Within PBEsol, the band of the symmetric Si-Cl stretch of Cl bonded to Si (mixed with the Si-Si stretch of SiH bonded to two Cl and Si; one mode per cell) at the reacting site after the step SiH2Cl2(g) → SiHCl2* + H* (at two bonded surface atoms (bare Si and bare Si)) on otherwise hydrogen-terminated Si(110) surface (supercell cross-section 1.3 nm²) (remark: the product may have lower forms) is found to have an avg. bond length (stretching bonds) of 2.064 angstrom. The band of the symmetric C-H stretch of CH3 bonded to Si (6 modes per cell) on amorphous SiO2 with 4.1 Si-CH3 per nm² (supercell cross-section 1.5 nm²) was studied in r²SCAN+rVV10 (remark: one small patch, and a learned potential made the glass), where its avg. bond length (stretching bonds) equals 1.093 angstrom and its Cartesian interatomic force constant along the bond equals 30.4 eV/Å².